Task: estimate the PBE0-D3(BJ) result for the gas-phase reaction SnH3(OEt) → SnH3 + OEt (remark: not checked against measurements).
Answer: bond dissociation enthalpy at 298 K 301.0 kJ/mol and reaction entropy at 298 K and 1 bar 170 J/(mol K)

Task: estimate the ωB97M(2)//PBE0-D3(BJ) result for the gas-phase reaction PH2(iPr) → PH2 + iPr.
Answer: bond dissociation enthalpy at 298 K 289.3 kJ/mol

Q: What does PBE0-D3(BJ) give for the gas-phase reaction GeMe3Br → GeMe3 + Br?
A: The bond dissociation enthalpy at 298 K is 373.6 kJ/mol and the reaction entropy at 298 K and 1 bar is 137 J/(mol K).

Task: estimate the ωB97M(2)//PBE0-D3(BJ) result for the gas-phase reaction V(NH2)4 → V(NH2)3 + NH2 (remark: not checked against measurements).
Answer: bond dissociation enthalpy at 298 K 336.0 kJ/mol

Task: estimate the r2SCAN-D4//PBE0-D3(BJ) result for the gas-phase reaction GeF3(OH) → GeF3 + OH (remark: not checked against measurements).
Answer: bond dissociation enthalpy at 298 K 413.9 kJ/mol

Task: estimate the PBE0-D3(BJ) result for the gas-phase reaction SbCl3(OH2) → SbCl3 + H2O (remark: not checked against measurements; a ligand is only loosely held).
Answer: bond dissociation enthalpy at 298 K 29.3 kJ/mol and reaction entropy at 298 K and 1 bar 118 J/(mol K)

Task: estimate the ωB97M(2)//PBE0-D3(BJ) result for the gas-phase reaction Si(GeH3)Cl3 → SiCl3 + GeH3.
Answer: bond dissociation enthalpy at 298 K 313.4 kJ/mol

Task: estimate the PBE0-D3(BJ) result for the gas-phase reaction Cr(CO)5(PEt3) → Cr(CO)5 + PEt3 (remark: this method missed its lab check).
Answer: bond dissociation enthalpy at 298 K 221.8 kJ/mol and reaction entropy at 298 K and 1 bar 198 J/(mol K)